First-principles data

## Σ17 (223)[1-10] symmetric tilt grain boundary in bcc Ta
DFT (r2SCAN) results
remark: may depend on the cell's size
nearest-neighbor Ta-Ta distance (shortest): 2.56 Å